{"compound": "MgAg2Zn", "space_group": "Fm-3m", "system": "(111) surface, ending in Mg over Ag", "method": "DFT-r2SCAN", "workfunction [eV]": 3.5}
{"compound": "TbAu2Si2", "space_group": "I4/mmm", "system": "(103) surface, ending in Au over Si", "method": "DFT-r2SCAN", "workfunction [eV]": 4.4}
{"compound": "Co3CuN(100) surface", "space_group": "Pm-3m, cubic", "system": "terminated by CoCu over Co2N", "method": "DFT-r2SCAN", "workfunction [eV]": 4.9}
{"compound": "ErCoC2", "space_group": "Amm2", "system": "(011) surface, ending in half a plane of Er over Co", "method": "DFT-r2SCAN", "workfunction [eV]": 2.6}